a freestanding ZrO2 membrane with (001) faces and 2 cation layers, derived from the polar oIII polymorph (Pca2_1) (c as polar axis, positive polar surface functionalized with OH⁻ and negative one with H⁺, areal density 1 per 27 Å² each) was studied in HSE06 on r²SCAN+rVV10 geometries (remark: not checked against measurements; it may have no barrier to the lower form; sensitive to the arrangement of H; only metastable; the k-mesh can miss a band edge), where its ionization potential of the positively poled surface equals 7.44 eV, its E_vac − E_VBM at the negative polar surface equals 7.17 eV, its electron affinity χ of the positively poled surface equals 2.36 eV, its E_vac − E_CBM at the negative polar face equals 2.08 eV and its calculated VBM–CBM gap (counting any surface states) equals 5.09 eV.
Within r²SCAN+rVV10, a freestanding HfO2 membrane with (001) faces and 6 cation layers, derived from the polar oIII polymorph (Pca2_1) (polar axis c, with 1 × (3 O replaced by 2 N) on each face per 26 Å² cell, faces named by its polarization as cut) (remark: not checked against measurements; the film left that phase as it relaxed, and what it became depends on the search; the k-mesh can miss a band edge) is found to have an ionization potential of the positively poled surface of 7.00 eV, an E_vac − E_VBM at the negative polar surface of 5.62 eV, an electron affinity χ of the positively poled surface of 3.99 eV, an E_vac − E_CBM at the negative polar face of 2.61 eV and a calculated VBM–CBM gap (counting any surface states) of 3.00 eV.